Task: estimate the r²SCAN result for the (110) surface of Nb-Au compound NbAu (P4/mmm) (film thickness 12.0 Å).
Answer: average nearest-neighbor distance ⟨d<sub>NN</sub>⟩ 2.826 Å, vertical distance between the film's topmost and bottommost nuclei 10.11 Å and minimum atomic pair distance r<sub>min</sub> 2.758 Å

Q: What does GGA-PBEsol give for the (110) surface of TiMnRh2 (P4/mmm) (6.5 Å film)?
A: The average nearest-neighbor distance ⟨d<sub>NN</sub>⟩ is 2.561 Å, the vertical distance between the film's topmost and bottommost nuclei is 4.438 Å and the minimum atomic pair distance r<sub>min</sub> is 2.488 Å.

Q: What does r²SCAN give for the (010) surface of Y-Co-Sn compound Y<sub>3</sub>Co<sub>2</sub>Sn<sub>3</sub> (C2/m) (film thickness 4.3 Å)?
A: The average nearest-neighbor distance ⟨d<sub>NN</sub>⟩ is 2.634 Å, the vertical distance between the film's topmost and bottommost nuclei is 3.145 Å and the minimum atomic pair distance r<sub>min</sub> is 2.489 Å.

Q: What does r²SCAN give for the (10-10) surface of hafnium platinum phosphide (Hf<sub>6</sub>PtP<sub>2</sub>) (P-62m) (film thickness 6.3 Å)?
A: The average nearest-neighbor distance ⟨d<sub>NN</sub>⟩ is 2.688 Å, the vertical distance between the film's topmost and bottommost nuclei is 4.795 Å and the minimum atomic pair distance r<sub>min</sub> is 2.671 Å.